Simulation summary

the SiH3CH3 adsorbate on the Si termination of CoSi2(111) with an existing CO adlayer (3.6 CO nm⁻²) (surface cell area 1.12 nm²) was studied in rev-vdW-DF2, where its internal C-H bond length of the adsorbate equals 1.10 Å, its internal C-Si bond length of the adsorbate equals 1.88 Å and its longest intra-adsorbate Si-H bond length equals 1.50 Å.
SiH3CH3 adsorbed on Si-terminated hexagonal MoSi2(10-11) was studied in rev-vdW-DF2, where its internal C-H bond length of the adsorbate equals 1.10 Å, its internal C-Si bond length of the adsorbate equals 1.88 Å and its longest intra-adsorbate Si-H bond length equals 1.51 Å.
SiH3CH3_ad on the NiSi(111) facet terminated by both Ni and Si and already bearing PF3 at a surface density of 2.6 nm⁻² (surface cell area 1.16 nm²) was studied in rev-vdW-DF2, where its internal C-H bond length of the adsorbate equals 1.10 Å, its internal C-Si bond length of the adsorbate equals 1.87 Å and its longest intra-adsorbate Si-H bond length equals 1.55 Å.
CH2C(ads) on Ti5Si3(0001) with Si/Ti termination was studied in rev-vdW-DF2 (remark: the program warned about an electronic state; an adsorbed atom has sunk below the surface), where its internal C-H bond length of the adsorbate equals 1.13 Å.